First-principles data

| formula | space group | method | lowest optical phonon at Γ (negative if imaginary) by r2SCAN+U [cm⁻¹] | highest phonon at Γ without the LO shift by r2SCAN+U [cm⁻¹] | lowest phonon among the waves that double the cell (negative if imaginary) by r2SCAN+U [cm⁻¹] | most imaginary phonon (negative, or 0 if there is none) by r2SCAN+U [cm⁻¹] | top of the phonon spectrum by r2SCAN+U [cm⁻¹] | mean phonon frequency by r2SCAN+U [cm⁻¹] |
|---|---|---|---|---|---|---|---|---|
| orthorhombic Sr4FeO5 | #47 | harmonic phonons (r2SCAN+U+rVV10, with PBEsol+U's Born charges) | 36 | 687 | 21 | 0 | 760 | 243 |